{"formula": "dried amorphous SiO2 substrate with exposed, strained silicon sites and 1.4 × 10¹⁴ free OH groups per cm²", "case": "surface Si atom (bonded to 5 O; 2.0 Å below the adsorbate-free surface's top heavy atom) beside reacted SiHCl3 (split into Cl3Si (on O) and H (on Si)), adsorbed at an areal density of 0.69/nm²", "xc": "r²SCAN+rVV10", "remark": "one small patch, and a learned potential made the glass; the surface is metastable, as it has a lower form; other products may be lower", "smallest bond length d(Si–O) [Å]": 1.67, "largest bond length d(Si–O) [Å]": 2.02}